Calculated properties

Cd$_{3}$SnSeTe$_{3}$ in Amm2, no. 38 / HSE / longest Cd–neighbour distance in the first coordination sphere 2.987 Å